GGA-PBE run on Na2Nb2O3S3 (R3) finished: reciprocal of the direction-averaged inverse hole effective mass = 0.906 m0
GGA-PBEsol run on Mn2O8SSe (No. 38) finished: reciprocal of the direction-averaged inverse hole effective mass = 1.126 m0, maximum local spin moment = 4.479 Bohr magnetons
WC run on As2GeKNa (No. 46) (remark: doubtful) finished: reciprocal of the direction-averaged inverse hole effective mass = 1.211 m0
GGA-PBE run on Ba3O9SnTi2 (No. 65) (remark: doubtful) finished: reciprocal of the direction-averaged inverse hole effective mass = 1.207 m0